wurtzite Al0.75Sc0.25N doped with 2.08% Lu on the cation sites, zero stress, one Al35Sc12LuN48 special quasirandom structure (SQS) by LDA (remark: the same calculation in r2SCAN+rVV10 missed its lab check) => optical permittivity perpendicular to c 5.21, optical permittivity along c 5.47
germanium-doped wurtzite Al0.75Sc0.25N (12.5% of the cation sites) with 4.17% compensating cation vacancies, zero stress, one Al28Sc12Ge6N48 special quasirandom structure (SQS) by r2SCAN+rVV10 (remark: this method missed its lab check) => optical permittivity perpendicular to c 4.95, optical permittivity along c 5.15